Simulation summary

Within r2SCAN+rVV10, the band of the wag of CH2 bonded to two C (mixed with the twist of CH2 bonded to two C; 4 modes per cell) at the reacting site after the step O-H* + Ir(EtCp)(cod) → O-Ir(cod)* + EtCpH (cod = 1,5-cyclooctadiene) on Q³ α-cristobalite SiO₂(101) surface (4.9 SiOH nm⁻²) (cell covering 1.6 square nanometres) (remark: not checked against measurements; the product may have lower forms) is found to have an infrared intensity (per cell, field normal to the surface) of 0.6 km/mol.

Sn on Hf's site next to interstitial N in monoclinic HfO2 in P21/c (charge 0, spin 1/2, about C1 symmetry, nucleus: O with 1 Sn at 2.02 Å and 2 Hf at 2.02 to 2.13 Å, 2.76 Å from the atom with the most spin) was studied in HSE06, where its isotropic ¹⁷O hyperfine coupling a equals -9.12 MHz, its axial ¹⁷O hyperfine coupling b (A∥ = a + 2b) equals -3.40 MHz, its quadrupole coupling eQVzz/h of ¹⁷O equals -2.66 MHz, its field-gradient asymmetry η equals 0.49, its net spin on the atom (in its Voronoi cell) equals 0.019 electrons and its net s spin on the atom (in its PAW sphere) equals 0.001 electrons.